- Sn$_{3}$HfS$_{3}$Se$_{5}$ [P3m1, no. 156]: v2-sregTM directionally averaged hole effective mass (harmonic mean) 0.648 mₑ